r2SCAN+rVV10 gives a slab model of the antipolar orthorhombic Pbca ZrO2 (100) surface (free-standing, 6 cation layers) (indexing cell: 10.1 × 5.3 × 5.1 Å, surface substitution: O → 2 F, count on each face: 1 per 27 Å² cell) (remark: not checked against measurements; the k-mesh can miss a band edge) an ionization energy averaged over both surfaces of 8.98 eV, a depth of the conduction band minimum below the vacuum level, averaged over both faces of 4.58 eV and a calculated band gap Eg (counting any surface states) of 4.4 eV.

one-shot HSE06 on r2SCAN+rVV10 orbitals and geometries predicts that a free-standing (101) film of 8 cation layers cut from tetragonal (P42/nmc) Hf0.5Zr0.5O2 (indexed on a 3.6 × 3.6 × 5.2 Å cell, Hf and Zr in alternate planes, with 4 H2O taken up on each face per 45 Å² cell) (remark: this method missed its lab check; sensitive to the arrangement of H; the k-mesh can miss a band edge) has an ionization energy (IE) from the bulk VBM to the mean vacuum level of the two faces of 6.50 eV.

one-shot HSE06 on r2SCAN+rVV10 orbitals and geometries predicts that an unsupported 5-cation-layer (111) slab cleaved from ferroelectric o-HfO2 (Pca21) (polar direction c, strained -1.5% along both in-plane directions, compensating ions added per 44 Å² cell: 1 OH⁻ on the positive side, 1 H⁺ on the negative side) (remark: this method missed its lab check; sensitive to the arrangement of H; the k-mesh can miss a band edge) has a bulk-referenced ionization potential of the positively polarized surface of 7.71 eV and a bulk-based ionization potential (IP) of the negative polar face of 7.40 eV.